DFT results

According to LDA, scandium-doped wurtzite GaN (41.7% of cation sites) ((0001) film at -2% biaxial strain, one quasi-random Ga28Sc20N48 cell) (remark: the same calculation in r2SCAN+rVV10 missed its lab check) has an in-plane optical dielectric constant (perpendicular to c) of 6.21 and a high-frequency dielectric constant parallel to the c axis of 6.42.

At the r²SCAN level, wurtzite AlN co-doped with Sr (8.33% of cation sites) and Hf (8.33% of cation sites) (stress-free, one quasi-random Al40Sr4Hf4N48 cell) (remark: the same calculation in r2SCAN+rVV10 missed its lab check) shows an in-plane optical dielectric constant (perpendicular to c) of 4.67 and a high-frequency dielectric constant parallel to the c axis of 4.88.

At the r²SCAN level, scandium-doped wurtzite AlN (25% of cation sites) ((0001) film at +3% biaxial strain, one quasi-random Al36Sc12N48 cell) (remark: the same calculation in r2SCAN+rVV10 missed its lab check) shows an in-plane optical dielectric constant (perpendicular to c) of 4.84 and a high-frequency dielectric constant parallel to the c axis of 5.10.

At the r²SCAN+rVV10 level, scandium-doped wurtzite GaN (16.7% of cation sites) ((0001) film at -1% biaxial strain, one quasi-random Ga40Sc8N48 cell) (remark: this method missed its lab check) shows an in-plane optical dielectric constant (perpendicular to c) of 5.54 and a high-frequency dielectric constant parallel to the c axis of 5.74.

According to r²SCAN, lutetium-doped wurtzite AlN (8.33% of cation sites) ((0001) film at -1% biaxial strain, one quasi-random Al44Lu4N48 cell) (remark: the same calculation in r2SCAN+rVV10 missed its lab check) has an in-plane optical dielectric constant (perpendicular to c) of 4.38 and a high-frequency dielectric constant parallel to the c axis of 4.58.

According to r²SCAN, wurtzite Al0.67Sc0.33N with compensating vacancies on 2.08% of the cation sites and compensating vacancies on 2.08% of the N sites (stress-free, one quasi-random Al31Sc16N47 cell) (remark: the same calculation in r2SCAN+rVV10 missed its lab check) has an in-plane optical dielectric constant (perpendicular to c) of 5.00 and a high-frequency dielectric constant parallel to the c axis of 5.28.

According to LDA, hexagonal wurtzite Al$_{0.67}$Sc$_{0.33}$N having Zn on 18.8% of its cation sites and compensating vacancies on 6.25% of its N sites (stress-free, one quasi-random Al23Sc16Zn9N45 cell) (remark: the same calculation in r2SCAN+rVV10 missed its lab check) has an in-plane optical dielectric constant (perpendicular to c) of 5.70 and a high-frequency dielectric constant parallel to the c axis of 6.20.

According to r²SCAN, lanthanum-doped wurtzite Al$_{0.67}$Sc$_{0.33}$N (8.33% of cation sites) (stress-free, one quasi-random Al28Sc16La4N48 cell) (remark: the same calculation in r2SCAN+rVV10 missed its lab check) has an in-plane optical dielectric constant (perpendicular to c) of 5.43 and a high-frequency dielectric constant parallel to the c axis of 5.55.

According to r²SCAN, wurtzite AlN co-doped with In (4.17% of cation sites) and La (4.17% of cation sites) (stress-free, one quasi-random Al44In2La2N48 cell) (remark: the same calculation in r2SCAN+rVV10 missed its lab check) has an in-plane optical dielectric constant (perpendicular to c) of 4.52 and a high-frequency dielectric constant parallel to the c axis of 4.67.

At the LDA level, scandium-doped wurtzite AlN (33.3% of cation sites) ((0001) film at +1% biaxial strain, one quasi-random Al32Sc16N48 cell) (remark: the same calculation in r2SCAN+rVV10 missed its lab check) shows an in-plane optical dielectric constant (perpendicular to c) of 5.38 and a high-frequency dielectric constant parallel to the c axis of 5.72.

According to r²SCAN+rVV10, wurtzite AlN co-doped with Mg (8.33% of cation sites) and Zr (8.33% of cation sites) ((0001) film at +1% biaxial strain, one quasi-random Al40Mg4Zr4N48 cell) (remark: this method missed its lab check) has an in-plane optical dielectric constant (perpendicular to c) of 4.59 and a high-frequency dielectric constant parallel to the c axis of 4.83.

At the LDA level, wurtzite AlN with 16.7% Y on the cation sublattice, the Y atoms occupying only every other basal plane (stress-free, Al40Y8N48 cell) (remark: the same calculation in r2SCAN+rVV10 missed its lab check) shows an in-plane optical dielectric constant (perpendicular to c) of 5.17 and a high-frequency dielectric constant parallel to the c axis of 5.14.